First-principles data

MS2 gives BaPbHf2O6 (space group Pmm2, no. 25) a calculated band gap of 3.68 eV.
DFT (r2SCAN) predicts that Ta3VO10 (space group Amm2, no. 38) (under biaxial strain of +1.6% in the (001) plane) has a length of lattice vector a of 7.110 Å, a length of lattice vector b of 7.139 Å, a length of lattice vector c of 9.156 Å, a volumetric mass density of 5.387 g/cm³, a ⟨dNN⟩ of 1.817 Å and a shortest Ta–X distance (X in the first shell) of 1.850 Å.
DFT (PBE) predicts that Pb4S2SeTe (space group P2/m) (-1.5% biaxial strain in the (001) plane) has an atomic volume of 29.4 Å³ per atom.
DFT (PBEsol) gives ScAlO3 (scandium aluminate) (space group R32, no. 155) (under biaxial strain of -1.5% in the (11-20) plane) (remark: doubtful) an average electron effective mass of 1.74 m_0.
DFT (PBEsol) predicts that Co4GeSi3 (space group R3, no. 146) (under biaxial strain of +3% in the (0001) plane, other dimensions fixed) has a calculated band gap of 0.00 eV.
DFT (LDA) predicts that fresnoite (Ba2TiSi2O8) has a length of lattice vector a of 8.466 Å, a length of lattice vector c of 5.107 Å, a volumetric mass density of 4.597 g/cm³, a ⟨dNN⟩ of 1.779 Å, a shortest Si–X distance (X in the first shell) of 1.588 Å and a d_max from Si to its first coordination shell of 1.656 Å. As measured, it has a = 8.521, c = 5.21 Å (fresnoite, tetragonal, single crystal) and a density of 4.43 g/cm³ (fresnoite).
SevenNet-0 (machine-learned potential) gives Li2InFeO4 (space group I-4m2, no. 119) (shear strain of +1.2% between the [100] and [001] directions) an E_strained − E_unstrained of 0.306 meV per atom and a shearing stress (τ) of 0.785 GPa.
Stillinger-Weber (force field) predicts that Cd2SSe (space group Cm) has a configurational energy relative to the ordered Cm structure containing 44% unlike pairs of 0.699 meV per atom.